compound; space group; case; method; result
In; Fm-3m; Ga substituting for In, 1 in 27; LDA; energy of substitution 0.18 eV
Pb4CdTe5; I4/m; -; GGA-PBEsol; computed energy gap between occupied and unoccupied states 0.000 eV
ordered W0.5Mo0.5N; P3m1; neutral carbon at an interstitial site, 36-atom supercell; LDA; D(E) averaged from about 0.4 eV below to about 0.4 eV above EF 0.454 states/eV per atom
W3S4Se2; Cm; -; PBE+D3(BJ); "unit-cell edge length a 15.42 angstrom; lattice parameter b 3.199 angstrom; c-axis lattice parameter 7.198 angstrom; volumetric mass density 8.475 g/cm³; mean nearest-neighbour (NN) spacing 2.434 angstrom; lattice angle β of the conventional cell 112.4 degrees"